[DFT-r2SCAN] CdHgZn2S4 (space group I-42m), +1% uniaxial deformation along [001]: V/N = 22.5 Å³ per atom
[PBEsol+SOC] PdCrTe4 (space group P2/m): N(E) within ~0.2 eV of EF = 0.391 states/eV per atom, maximum atom-resolved spin moment = 2.919 μ_B, magnitude of the largest atomic orbital magnetic moment = 0.010 μ_B